Mn3Al4Cr2O12 [C2/m] by r2SCAN+U => m*h,b 11 m_e, hole eff. mass (9° from c) 29 m_e
tavorite LiV(PO4)F by r2SCAN+U shifted to the HSE06 gap => lowest photon energy with direct absorption coefficient α_dir ≥ 1 μm⁻¹ 3.24 eV, computed onset energy in excess of the band gap Eg 0.14 eV, lowest photon energy with direct absorption coefficient α_dir ≥ 10 μm⁻¹ 5.28 eV, direct-transition absorption coefficient α(589 nm) 0.00 per μm, η_max of an ideal 0.5 μm thick solar cell (direct transitions only) 2.1 %
CrMn2NiN [P-4m2] by r2SCAN => first-neighbor distance r(Mn–N) 1.94 Å, first-neighbor distance r(Cr–N) 1.95 Å, first-neighbor distance r(Mn–Ni) 2.64 Å
Au3BiSb [P-1] by r2SCAN => number of electrons in occupied 5s states per Sb atom 1.9, band center ε_5s − EF of occupied Sb states -9.19 eV, number of electrons in occupied 5p states per Sb atom 3.4, band center ε_5p − EF of occupied Sb states -3.64 eV
RuIrGa2 [P4/mmm] by r2SCAN => number of electrons in occupied 4d states per Ru atom 7.5, band center ε_4d − EF of occupied Ru states -2.13 eV, number of electrons in occupied 5d states per Ir atom 8.1, band center ε_5d − EF of occupied Ir states -3.04 eV, number of electrons in occupied 4s states per Ga atom 0.9, band center ε_4s − EF of occupied Ga states -7.90 eV
La4Al [I4/m] by r2SCAN => V/N 32 Å³/atom
Y2AuGa7 [P4mm] by r2SCAN => 450 nm reflectance 60 %, 550 nm reflectance 63 %, 633 nm reflectance 66 %, 650 nm reflectance 66 %
Ir2CoGa [Fm-3m] by r2SCAN => bare plasma frequency ωpl 4.91 eV, root-mean-square Fermi velocity 3.16 ×10⁵ m/s, ρ0 × λ 11.6 ×10⁻¹⁶ Ω m², degree of spin polarization of the current 84 %